At the r2SCAN+rVV10 level, a slab model of the cubic ZrO2 (110) surface (Fm-3m, free-standing, 8 cation layers) (with 3 H2O taken up on each face per 36 Å² cell) (remark: not checked against measurements; the film left that phase as it relaxed, and what it became depends on the search) shows a mean bond distance from surface O to its 3 nearest-neighbor cations of 2.07 Å, an average q_Bader of surface O bound to 3 cations of -1.32 e, an average metal–OH bond length of surface μ_1-OH of 2.02 Å, a mean Bader charge q_B of surface OH ligands bound to 1 metal centre of -0.67 e, an avg. M–OH bond length (surface OH, bound to 2 cations) of 2.20 Å and a ⟨q_Bader⟩ of μ_2-OH at the surface of -0.70 e.
At the r2SCAN+rVV10 level, a polar o-phase (Pca21) HfO2 (011) film with 8 layers of metal ions and vacuum on both sides (polar axis c, 1×2 cell, with 3 × (F⁻ added on the positive face and O replaced by F on the negative face) per 74 Å² cell) (remark: not checked against measurements; it may have no barrier to the lower form; only metastable) shows an average metal–oxygen bond distance for O bonded to 3 cations at the negatively poled surface of 2.10 Å and a mean Bader charge q_B of oxygen with 3 cation neighbours at the negatively polarised face of -1.30 e.
According to r2SCAN+rVV10, a free-standing (112) film of 8 cation layers cut from tetragonal (P42/nmc) Hf0.5Zr0.5O2 (indexed on a 3.6 × 3.6 × 5.2 Å cell, Hf and Zr in alternate planes, with 3 × (O added as a peroxide) on each face per 37 Å² cell) (remark: not checked against measurements; it may have no barrier to the lower form; only metastable) has a mean M–(μ_3-O) bond distance on the face with the lower vacuum energy level of 2.07 Å, an average Bader charge of 3-fold cation-coordinated oxygen at the lower-vacuum-level surface of -1.29 e, a mean bond length of peroxide O bound to 1 cation (at the face with the lower vacuum level) of 2.01 Å, a mean Bader charge of peroxide O bound to 1 cation (at the face with the lower vacuum level) of -0.55 e, a mean bond length of peroxide O bound to 2 cations (at the face with the lower vacuum level) of 2.20 Å and a mean Bader charge of peroxide O bound to 2 cations (at the face with the lower vacuum level) of -0.66 e.